compound & system & theory & remark & energy relative to AbC AccA stacking [meV per unit cell] & interlayer separation measured between the facing planes of atoms [Å] & change in electrostatic potential from the bottom vacuum to the top vacuum [mV] \\
\hline
bilayer of GaSe-type GaInS2 (S-In-Ga-S from the bottom) on HfSe2 midway between AbC AccA and AbC BaaB stacking & site letters run upward, cations lowercase and anions uppercase, layers constrained to equal in-plane lattice constants & r2SCAN+rVV10 & not checked against measurements & 19.41 & 3.235 & 366.8 \\